Formula & Case & Theory & Remark & Change in zero-point energy on sublimation [kJ/mol] \\
\hline
the sublimation 1/2 Nb2(OiPr)8(OMe)2(s) → NbC13H31O5(g) & molecular crystal, space group P-1, 1 formula unit per primitive cell, hypothetical packing copied from the Ta analogue & rev-vdW-DF2 & this method missed its lab check on differences between like compounds & -4.8 \\